{"compound": "Cu grown by thermal ALD on Cu(111) from Cu(hfac)(COD)/(CH₃)₂NNH₂", "system": "doses: 10 Pa for 2 s then 100 Pa for 10 s, with 5 s purges, cod: 1,5-cyclooctadiene, hfac: hexafluoroacetylacetonate", "method": "a mean-field microkinetic model on rev-vdW-DF2 (worse than guessing on published processes)", "remark": "this model missed its lab check; the precursor already loosens a ligand as it lands; the model has no sink for the precursor's carbon, so any that stays limits growth; no growth of Cu, with solid C favoured; that may be false, as this functional puts deposition too far uphill", "net Cu growth per cycle (400 °C) [atoms/nm²]": 0.025}